Computed values

(-111)-oriented β-ZrF4 surface, reaction ZrI3* + F* → Zr vacancy + ZrFI3(g) at a top Zr atom (originally bonded to 6 F), 1.80 nm² cell; RPBE//r2SCAN+rVV10 (remark: not checked against measurements); desorption energy of the etch product -0.88 eV
fivefold site of ScF3(100), reaction Sc(NMe3)* + 3 F* → Sc vacancy + ScF3(NMe3)(g) at a top Sc atom (originally bonded to 5 F), 1.62 nm² cell; rev-vdW-DF2//r2SCAN+rVV10 (remark: not checked against measurements; includes a rearrangement of the surface; the vacancy's form may be peculiar to r2SCAN+rVV10); desorption energy of the etch product 4.97 eV
(001)-oriented SnF4 surface, reaction SnBr4* → Sn vacancy + SnBr4(g) at a top Sn atom (originally bonded to 6 F), 1.65 nm² cell; rev-vdW-DF2//r2SCAN+rVV10 (remark: not checked against measurements; a state may be metastable); desorption energy of the etch product 1.38 eV
BaF2(111), reaction Ba(OCH3)2* → Ba vacancy + Ba(OCH3)2(g) at a top Ba atom (originally bonded to 7 F), 1.48 nm² cell; rev-vdW-DF2//r2SCAN+rVV10 (remark: not checked against measurements); desorption energy of the etch product 5.25 eV
fluorinated α-Al2O3(0001) with 10.2 F/nm², reaction Al(CH3COO)* + 2 F* → Al vacancy + AlF2(CH3COO)(g) at a top Al atom (originally bonded to 3 F and 3 O), in a rebuilt form of the surface, 1.37 nm² cell; RPBE//r2SCAN+rVV10 (remark: not checked against measurements; the surface has many rebuilt forms, and lower ones may exist); desorption energy of the etch product 3.34 eV
α-PdCl2(110), reaction Pd(N2H4)2* + 2 Cl* → Pd vacancy + PdCl2(N2H4)2(g) at a top Pd atom (originally bonded to 4 Cl), 1.55 nm² cell; r2SCAN+rVV10 (remark: not checked against measurements); desorption energy of the etch product 3.78 eV
α-AlF3(01-12) plus one AlF3 unit, reaction Al(CH3CN)* + 3 F* → AlF3(CH3CN)(g) at the added Al atom (originally bonded to 5 F), 1.92 nm² cell; r2SCAN+rVV10 (remark: not checked against measurements; a state may be metastable); desorption energy of the etch product 2.82 eV
ZnF2(110) with one added ZnF2 unit, reaction Zn(TMEDA)* + 2 F* → ZnF2(TMEDA)(g) (TMEDA = tetramethylethylenediamine) at the added Zn atom (originally bonded to 5 F), 1.65 nm² cell; r2SCAN+rVV10 (remark: not checked against measurements); desorption energy of the etch product 3.19 eV
(110)-oriented NiF2 surface, reaction Ni(OCH3)2* → Ni vacancy + Ni(OCH3)2(g) at a top Ni atom (originally bonded to 5 F), 1.20 nm² cell; r2SCAN+rVV10 (remark: not checked against measurements); desorption energy of the etch product 5.82 eV
HfF4(100) with one added HfF4 unit, reaction Hf(HCOO)2* + 2 F* → HfF2(HCOO)2(g) at the added Hf atom (originally bonded to 6 F), 1.52 nm² cell; r2SCAN+rVV10 (remark: not checked against measurements); desorption energy of the etch product 3.55 eV
glassy HfOF2, reaction Hf(CO)* + 4 F* → Hf vacancy + HfF4(CO)(g) at a top Hf atom (originally bonded to 6 F), 1.39 nm² cell; r2SCAN+rVV10 (remark: not checked against measurements; a state may be metastable; one site of one small amorphous model); desorption energy of the etch product 3.14 eV
GaF3(01-12) at its fivefold site, reaction Ga(DME)* + 3 F* → Ga vacancy + GaF3(DME)(g) (DME = 1,2-dimethoxyethane) at a top Ga atom (originally bonded to 5 F), 2.01 nm² cell; ωB97M-V//r2SCAN+rVV10 (remark: not checked against measurements); desorption energy of the etch product 5.14 eV
NiCl2(10-14) with one added NiCl2 unit, reaction NiI* + Cl* → NiClI(g) at the added Ni atom (originally bonded to 4 Cl), 1.44 nm² cell; RPBE//r2SCAN+rVV10 (remark: not checked against measurements; its electronic state is in doubt); desorption energy of the etch product 0.27 eV
bixbyite-structure In2O3(111) fluorinated to 3.4 F per nm², reaction In(tfac)* + 2 F* → In vacancy + InF2(tfac)(g) (tfac = trifluoroacetylacetonate) at a top In atom (originally bonded to 3 O and 3 F), 1.78 nm² cell; HSE06-D3(BJ)//r2SCAN+rVV10 (remark: not checked against measurements; a state may be metastable); desorption energy of the etch product 5.66 eV
(10-14)-oriented MgCl2 surface, reaction Mg(CNCH3)2* + 2 Cl* → Mg vacancy + MgCl2(CNCH3)2(g) at a top Mg atom (originally bonded to 5 Cl), 1.56 nm² cell; HSE06-D3(BJ)//r2SCAN+rVV10 (remark: not checked against measurements; a state may be metastable); desorption energy of the etch product 2.97 eV
unmodified anatase TiO2(101), reaction Ti(tfac)4* + 4 H* (on O) → Ti vacancy holding 4 H + Ti(tfac)4(g) (tfac = trifluoroacetylacetonate) at a top Ti atom (originally bonded to 5 O), 1.55 nm² cell; r2SCAN+rVV10 (remark: not checked against measurements; a state may be metastable; crowded by its periodic images); desorption energy of the etch product 3.41 eV
fluorinated monoclinic HfO2(-111), with 18.3 F per nm², reaction Hf(NH2)4* → Hf vacancy + Hf(NH2)4(g) at a top Hf atom (originally bonded to 6 F; already out on the surface, 6.3 Å from its lattice site), in a rebuilt form of the surface, 1.31 nm² cell; RPBE//r2SCAN+rVV10 (remark: not checked against measurements; the surface has many rebuilt forms, and lower ones may exist; the surface is metastable, as it has a lower form); desorption energy of the etch product 1.06 eV
clean MgO(100), reaction Mg(SCH3)2* + 2 H* (on O) → Mg vacancy holding 2 H + Mg(SCH3)2(g) at a top Mg atom (originally bonded to 5 O), 1.41 nm² cell; HSE06-D3(BJ)//r2SCAN+rVV10 (remark: not checked against measurements; a state may be metastable); desorption energy of the etch product 4.16 eV
(001)-oriented CuCl2 surface, reaction Cu(OiPr)2* → Cu vacancy + Cu(OiPr)2(g) at a top Cu atom (originally bonded to 4 Cl), 1.67 nm² cell; r2SCAN+rVV10 (remark: not checked against measurements; a lower magnetic state may exist; a state may be metastable); desorption energy of the etch product 3.18 eV
clean bixbyite Y2O3(111), reaction Y(tfac)3* + 3 H* (on O) → Y vacancy holding 3 H + Y(tfac)3(g) (tfac = trifluoroacetylacetonate) at a top Y atom (originally bonded to 5 O), 1.94 nm² cell; RPBE//r2SCAN+rVV10 (remark: not checked against measurements; a state may be metastable); desorption energy of the etch product 0.61 eV
amorphous SiO2 with 1.4 free OH per nm², reaction Si(HCOO)4* + 4 H* (on O) → Si vacancy holding 4 H + Si(HCOO)4(g) at a top Si atom (originally bonded to 4 O), 1.45 nm² cell; r2SCAN+rVV10 (remark: not checked against measurements; a state may be metastable; another Si also takes a fifth neighbour, which the equation doesn't show; one patch of a glass that a learned potential made; the site is in a strained three-membered ring; the surface is metastable, as it has a lower form); desorption energy of the etch product 2.25 eV